Simulation summary

With r²SCAN, we obtain for As at infinite dilution in Ta2Mo2C3 (C2/m) a heat of solution of arsenic on the molybdenum sublattice of 3.36 eV, a ΔH_sol(As on Mo site) at saturation of 3.97 eV and a volume change per As atom substituting for Mo of 3.7 Å³.